Simulation summary

r2SCAN+rVV10 run on C15H18N2O3 (P-1) finished: energy spacing of the two uppermost valence bands = 0.00 eV
r²SCAN run on Cs3ThF7 (Cm) finished: energy spacing of the two uppermost valence bands = 0.00 eV
r²SCAN run on Ba2Si2O5(OH)2·H2O (Fdd2) finished: energy spacing of the two uppermost valence bands = 0.00 eV
r2SCAN+rVV10 run on Ge3H (R-3m) finished: energy spacing of the two uppermost valence bands = 0.00 eV
r2SCAN+rVV10 run on Ga2SnGeS6 (Fdd2) finished: energy spacing of the two uppermost valence bands = 0.00 eV
r2SCAN+rVV10 run on BaAl2S4 (P4/nbm) finished: energy spacing of the two uppermost valence bands = 0.00 eV
r²SCAN run on PbMgF4 (Cmc21) finished: energy spacing of the two uppermost valence bands = 0.00 eV
r2SCAN+rVV10 run on KLiB2Br8 (R-3) finished: energy spacing of the two uppermost valence bands = 0.00 eV
r²SCAN run on PtSiP (Pbca) finished: energy spacing of the two uppermost valence bands = 0.69 eV
r²SCAN run on RbHoP4O12 (P2_1/c) finished: energy spacing of the two uppermost valence bands = 0.00 eV
r²SCAN run on CsK2Mg3H9 (R-3m) finished: energy spacing of the two uppermost valence bands = 0.39 eV
r²SCAN run on NaHgGaF6 (P-31c) finished: energy spacing of the two uppermost valence bands = 0.00 eV